At the PBEsol level, an As dopant on a Se site in PtSe [No. 131] (sublattice concentration 1/16) shows a density of states within about 0.4 eV of the Fermi energy of 0.421 states/eV per atom.

At the PBE level, Cr substituting for Nb in NbP [P-6m2] (under +1.5% of biaxial strain in the (0001) plane, 12.5% Cr) shows a density of states within about 0.4 eV of the Fermi energy of 0.379 states/eV per atom.

According to MS2, neutral Si on the Ge site (next to 1 Ge and 3 Si) in C2Ge3Si3 [No. 156] (32 atoms/cell) has a density of states within about 0.4 eV of the Fermi energy of 0.100 states/eV per atom.

According to PBE, a Li dopant on an Au site in AuCu2Ni [No. 10] (dopant: Li, 25%) has a density of states within about 0.4 eV of the Fermi energy of 0.587 states/eV per atom.

According to rev-vdW-DF2, a Ge dopant on an Al site (site 5 of 6) in Al12MoNbTi2 [No. 47] (sublattice concentration 1/24) has a density of states within about 0.4 eV of the Fermi energy of 0.294 states/eV per atom.

According to PBEsol, VWCN [R3m] has a density of states within about 0.4 eV of the Fermi energy of 0.496 states/eV per atom.

According to PBE, Al substituting for Sn in Ti6BSn2 [P-62m] (1 in 6) has a density of states within about 0.4 eV of the Fermi energy of 0.884 states/eV per atom.

At the PBE level, Pb substituting for Bi in rhombohedral Bi [R-3m] (6.25% Pb) (remark: doubtful) shows a density of states within about 0.4 eV of the Fermi energy of 0.308 states/eV per atom.